Computed values

slab model of the orthorhombic Pca21 Hf0.5Zr0.5O2 (001) surface (free-standing, 4 cation layers), c is the polar axis, cation planes alternate between Hf and Zr, top and bottom surfaces each have 2 O replaced by 2 × 2 F per cell (26 Å²), face names follow the as-cut polarization by r2SCAN on r2SCAN+rVV10 geometries (remark: not checked against measurements; the film left that phase as it relaxed, and what it became depends on the search; rough, as the bare film leaves this phase) -> energy of the exchange reaction between the bare film and HF, evolving H2O, per O replaced by 2 F (negative if exothermic) -2.565 eV
Si-doped monoclinic HfO2 (P21/c) with 6.25% of cation sites substituted, on a (001) polar-phase template at +1% epitaxial strain, in its own energetically favored orientation, one Hf30Si2O64 quasirandom configuration by HSE06 on r2SCAN+rVV10 geometries (remark: not checked against measurements; the polar phase is strongly distorted) -> highest occupied energy level vs. that of the ferroelectric Pca2_1 film, aligned on the anions 0.02 eV, CBO with respect to the polar Pca21 film, aligned at the anions -0.13 eV
gaseous Ge(OEt)2⁻, doublet, anion of: diethoxogermanium by ωB97X-D3(BJ) -> net Hirshfeld charge on the Ge atom -0.17 e, Hirshfeld charge on each ethoxo ligand -0.41 e, Hirshfeld Nα − Nβ for the Ge atom 0.83, Hirshfeld spin population on each ethoxo ligand 0.08
dissociative electron attachment to gas-phase PCl2(SH) yielding PCl(SH)⁻ + Cl by ωB97M-V//ωB97X-D3(BJ) (remark: not checked against measurements) -> thermochemical threshold Eth(0 K) 1.54 eV
Sr-doped tetragonal (P42/nmc) Hf0.5Zr0.5O2 with Sr on 6.25% of cation sites and compensating vacancies on 3.12% of O sites, on a (001) polar-phase template at -2% epitaxial strain, in its own energetically favored orientation, one Hf15Zr15Sr2O62 quasirandom configuration by DFT (PBEsol) (remark: the same calculation in r2SCAN+rVV10 missed its lab check; the tetragonal cell is distorted, and is tetragonal only on average) -> mean static relative permittivity at constant strain 30.7, out-of-plane static dielectric constant at fixed strain, with the fourfold axis along the film normal 28.0, lowest eigenvalue of the clamped static dielectric tensor 25.1, intermediate principal value of the clamped static dielectric tensor 29.7, largest principal static dielectric constant at fixed strain 37.2
reaction Al(acac)* → Al* + acac* on Al-terminated RuAl(100), acac: acetylacetonate by optB88-vdW//rev-vdW-DF2 (remark: this method puts whole depositions too far uphill) -> reaction energy relative to isolated adsorbed species, without coadsorbate interactions 1.02 eV
fluorinated beta-Ga2O3(010), 11.6 F/nm², reaction Ga(Me2amd)* + F* + H(Me2amd)(g) → Ga(Me2amd)2* + HF(g) (Me2amd = N,N'-dimethylacetamidinate) at a top Ga atom (originally bonded to 3 F and 2 O), in-plane supercell area: 1.37 nm2 by rev-vdW-DF2//r2SCAN+rVV10 (remark: not checked against measurements; a state may be metastable; the surface is metastable, as it has a lower form) -> reaction energy for uptake of the ligand 0.33 eV
beta-silicon nitride, Si–C defect pair (Si_N–C_N), q = 0, N site (3 × Si, 1.73 Å) by r2SCAN meta-GGA (remark: such values missed their lab check; the frozen core may make Si's shifts 10 to 20% too large) -> Si 2p XPS binding energy shift from the pristine host (initial-state approximation, one atom 1.0 Å away from the defect center) -3.08 eV, Si 2p binding-energy shift from the defect-free crystal in the initial-state approximation (average of 3 atoms 2.2 Å from the defect center) -0.20 eV, Si 2p binding-energy shift from the defect-free crystal in the initial-state approximation (average of 3 atoms 2.6 Å from the defect center) -0.75 eV, Si 2p binding-energy shift from the defect-free crystal in the initial-state approximation (average of 3 atoms 4.8 Å from the defect center) 0.23 eV
TiAl (P4/mmm), interstitial O, most stable site, O next to 1 Al and 4 Ti by r2SCAN meta-GGA (remark: run without spin, though r2SCAN would give the crystal moments; rough, from a coarse k-mesh) -> relaxation volume 6.0 Å3
nitrogen incorporated in place of oxygen in an amorphous oxide of In, Ga and Zn in the atomic ratio 5:1:3, oxygen position formerly bound to one gallium (1.88 Å) and three indium atoms (2.16, 2.18, 2.23 Å) by DD-PBE0 (remark: a learned potential made the glass; not checked against measurements, and a related check on crystals missed; one site in one model) -> (+/−) thermodynamic transition level below the conduction band edge 0.76 eV, (+/−) thermodynamic transition level above the valence band edge 2.02 eV
amorphous In-Ga-Zn oxide (In:Ga:Zn = 2:1:1), In atom (bonded to 5 O; 3.80 Å from the defect) at an O vacancy holding one H (charge -1; as H on metal; the missing O was bonded to 2 In and 1 Ga; nearest metals In at 1.9 Å, Ga at 2.1 Å, In at 2.3 Å, Zn at 2.7 Å and Zn at 3.2 Å) by HSE06 on r2SCAN geometries (remark: such values missed their lab check, which had only other elements; a learned potential made the glass; it may ionize in a larger cell; metals trap two of the electrons, and in HSE06 such forms are almost never as stable as charge +1) -> ¹¹⁵In nuclear quadrupole coupling constant (C_Q) -317 MHz
Hf-doped wurtzite AlN with Hf on 12.5% of cation sites and charge-compensating vacancies on 4.17% of cation sites, 0 GPa, Al40Hf6N48 quasirandom supercell, single configuration by DFT-LDA (remark: not checked against measurements) -> a-axis lattice parameter 3.165 angstrom, lattice constant c 4.910 angstrom
HBr adsorbed on clean Si(100)-p(2×2) with tilted dimers, 6.8 molecules nm⁻², removal of one surface atom as SiBr2(g), in-plane supercell area: 1.18 nm2 by RPBE//r2SCAN+rVV10 (remark: not checked against measurements; a rebuilt layer, which a real surface needn't reach; an upper bound) -> energy cost of removal at the easiest site found, with any ligands abstracted from the surface 0.52 eV
pristine Ru(0001), tetrakis(dimethylamido)hafnium adsorbed on a full inhibitor layer of acetic acid (bound by AcOH → C2H3O2* + ½ H2; 7.6 per nm²), less one molecule per cell,, 1.57 nm² periodic slab model by rev-vdW-DF2//r2SCAN+rVV10 (remark: not checked against measurements) -> adsorption energy for molecular (undissociated) adsorption, negative if favorable -0.51 eV
an interstitial O2 molecule in amorphous InGaZnO4 of low density (4.75 g/cm³), charge -2, as a peroxide ion, with O bonded to Zn at 1.99 Å, In at 2.17 Å, and O bonded to In at 2.16 Å by r2SCAN meta-GGA (remark: a learned potential made the glass) -> oxygen–oxygen bond length 1.493 angstrom, highest harmonic frequency from a partial Hessian of the defect atoms only 835 1/cm, mean atoms-in-molecules (AIM) charge of that oxygen -0.67 e
cubic perovskite CsHgCl3, r2SCAN-optimized geometry by r2SCAN + Boltzmann transport with a constant mean free path (remark: this method missed its lab check; without dispersion, so weakly bound layers or chains may lie too far apart; its Fermi surface is small, so slight doping could change this greatly; it has a gap, or nearly one, in some functional, so may be no metal; may not be converged; the bands' parts of the mean Hall coefficient nearly cancel, so unequal scattering could change even its sign) -> effective carrier density derived from the magnitude of the averaged Hall coefficient at 295 K 0.295 ×10²² cm⁻³, Hall mobility per nm of mean free path at 295 K 0.272 cm² V⁻¹ s⁻¹
non-crystalline In–Ga–Zn oxide with [In]:[Ga]:[Zn] = 1:3:6, Zn atom (bonded to 4 O; 3.54 Å from the defect) at an O vacancy (charge 0; the missing O was bonded to 1 Ga and 3 Zn; nearest metals Zn at 1.5 Å, Zn at 1.6 Å, Zn at 1.9 Å, Ga at 2.6 Å and Zn at 3.1 Å) by r2SCAN meta-GGA (remark: such values missed their lab check; a learned potential made the glass; includes a lasting rearrangement of the glass) -> ⁶⁷Zn quadrupole coupling C_Q (eQV_zz/h) 15.5 MHz, quadrupole asymmetry parameter η 0.67
low-density a-SiO2, one H2 molecule, one amorphous cell, at its Si8O8 ring bottleneck, nearest atom 2.79 Å from the center in the gas-free matrix, minimum penetrant–matrix distance H–O 2.58 Å by r2SCAN on r2SCAN+rVV10 geometries (remark: not checked against measurements; the glass is a bond-switching model) -> activation energy of permeability (peak of the lowest-barrier path across the glass, gas-phase reference) 0.02 eV, percolation barrier for diffusion through the glass, measured from the deepest site 0.07 eV
gaseous PCl2(OiPr), name: dichloro(isopropoxy)phosphine by binary-encounter-Bethe (BEB) theory on Hartree-Fock orbitals with an ωB97M-V threshold (remark: not checked against measurements) -> electron-impact ionization rate constant (Maxwellian EEDF, Te = 2 eV) 2.6e-16 m³/s, electron-impact ionization rate constant (Maxwellian EEDF, Te = 3 eV) 2.5e-15 m³/s, electron-impact ionization rate constant (Maxwellian EEDF, Te = 5 eV) 1.9e-14 m³/s, electron-impact ionization rate constant (Maxwellian EEDF, Te = 10 eV) 1.1e-13 m³/s
gas-phase reaction Al(acac)(CH3)2 → Al(CH3)2 + acac, acac: acetylacetonate by rev-vdW-DF2//PBE0-D3(BJ) (remark: not checked against measurements) -> reaction enthalpy at 298 K 550.0 kJ/mol
the gas-phase dissociative ionization e⁻ + Ru(CO)4(NCMe) → Ru(CO)4 + MeCN⁺ + 2 e⁻, NCMe: acetonitrile by PBE0-D3(BJ)//ωB97X-D3(BJ) (remark: not checked against measurements) -> thermochemical threshold Eth(0 K) 12.67 eV
dissociative electron ionisation of an isolated ReS2 molecule giving neutral ReS, S⁺ and 2 outgoing electrons by B2GP-PLYP-D3(BJ)//ωB97X-D3(BJ) (remark: not checked against measurements; a ground state's spin is unsure) -> thermochemical threshold Eth(0 K) 15.57 eV
solid Fe(tBu-amd)2, molecular crystal, space group Aea2, 2 formula units per primitive cell by rev-vdW-DF2 (remark: this method missed its lab check on differences between like compounds; melting and decomposition are ignored; this method overstates metal-organics' vapor pressures, on average over tenfold; a very soft mode may overstate the entropy and pressure; this functional's sublimation energies depend on the pseudopotentials) -> decadic logarithm of the saturation pressure p_sat in Pa at 25 °C -1.8, decadic logarithm of the saturation pressure p_sat in Pa at 50 °C -0.1, decadic logarithm of the saturation pressure p_sat in Pa at 100 °C 2.6, decadic logarithm of the saturation pressure p_sat in Pa at 150 °C 4.6, T_sub(P_vap = 1 Torr) 364 K
rock salt-type Al0.67Sc0.33N:Mg,Ti (2.08% Mg, 2.08% Ti, relative to all cations), 0 GPa, Al30Sc16TiMgN48 quasirandom supercell, single configuration by r2SCAN+rVV10 -> mean atomic charge of Al from Bader analysis 2.52 e, mean atomic charge of Sc from Bader analysis 1.89 e, mean atomic charge of Mg from Bader analysis 1.71 e, mean atomic charge of Ti from Bader analysis 2.12 e, mean atomic charge of N from Bader analysis -2.29 e
zinc-blende GaAs (F-43m), B on Ga's site next to interstitial H, charge -1, atom: As with 1 B at 2.13 Å and 3 Ga at 2.45 to 2.48 Å, 2.1 Å from the defect by r2SCAN meta-GGA -> ground-state Bader charge of As -0.55 e, As Bader charge variation ΔQ with respect to the perfect lattice 0.12 e
gas-phase dissociative electron attachment e⁻ + Rh(Me-amd)(CO)2 → Rh(Me-amd)(CO)⁻ + CO, Me-amd: N,N'-dimethylacetamidinato by B2GP-PLYP-D3(BJ)//ωB97X-D3(BJ) (remark: not checked against measurements) -> thermochemical threshold Eth(0 K) 1.10 eV
BaPdSn3 (I4mm), r2SCAN-optimized geometry by r2SCAN + Boltzmann transport with a constant mean free path (remark: not checked against measurements) -> [ρ(B) − ρ(0)]/ρ(0) (orbital, B ⊥ J, mean of three axes, Bλ = 100 T nm) 2.2 %, [ρ(B) − ρ(0)]/ρ(0) (orbital, B ⊥ J, mean of three axes, Bλ = 1000 T nm) 53 %, relative resistivity change from orbital motion in a longitudinal magnetic field, averaged over three axes at Bℓ = 100 T nm 1.3 %, relative resistivity change from orbital motion in a longitudinal magnetic field, averaged over three axes at Bℓ = 1000 T nm 21 %
W(CH3)5 adsorbed on the W (110) facet by optB88-vdW//rev-vdW-DF2 (remark: the same calculation in rev-vdW-DF2 missed its lab check; some starts fell apart, so it may be short-lived) -> formation energy relative to W(s), CH4(g) and H2(g) 2.51 eV
gas-phase reaction Hf(N(CH3)2)3Cp + HOSiH2OSiH2OH → Hf(OSiH2OSiH2OH)(N(CH3)2)3 + CpH, path: proton relay through the neighboring OH; second reactant: a molecular model of a pair of neighbouring silanols; surface modeled: silica by transition-state theory with Eckart tunneling on PBE0-D3(BJ)//ωB97X-D3(BJ) (remark: not checked against measurements; the direct proton transfer may be lower) -> log10 k at 100 °C (high-pressure limit, k in cm³ molecule⁻¹ s⁻¹) -27.5, log10 k at 200 °C (high-pressure limit, k in cm³ molecule⁻¹ s⁻¹) -25.5, log10 k at 300 °C (high-pressure limit, k in cm³ molecule⁻¹ s⁻¹) -24.2, log10 k at 400 °C (high-pressure limit, k in cm³ molecule⁻¹ s⁻¹) -23.2
polar o-ZrO2 with 6.25% of the cations replaced by Ce, (111)-oriented film, ε = 0% (biaxial), one Zr30Ce2O64 special quasirandom structure, monodomain, x1 along the long cell axis, x3 along P referenced to fluorite by r2SCAN meta-GGA (remark: not checked against measurements) -> piezoelectric stress constant e33 -1.52 C/m2, piezoelectric stress constant e31 -1.90 C/m2, piezoelectric stress constant e32 -1.88 C/m2, piezoelectric stress constant e15 -0.26 C/m2, piezoelectric stress constant e24 0.74 C/m2
indium zinc oxide (amorphous, 1 In per 1 Zn), Zn atom (bonded to 4 O at 1.97 to 2.02 Å), quenched sample no. 4, free of defects by HSE06 on r2SCAN geometries (remark: such values missed their lab check; a learned potential made the glass) -> ⁶⁷Zn quadrupole coupling C_Q (eQV_zz/h) 32.2 MHz
an O vacancy with added H near the interface of amorphous HfO2 on amorphous In3GaZn2O8, 5.1 Å into the amorphous HfO2 from interface 1 by HSE06 hybrid DFT (remark: one site in one model; the passivant doesn't stay bonded at the defect) -> net spin moment of the cell at charge +3 0.00 μ_B, closest-neighbor bond length of the H atom, to O, charge state +3 0.970 angstrom, IAO atomic charge of H for the defect in charge state +3 0.38 e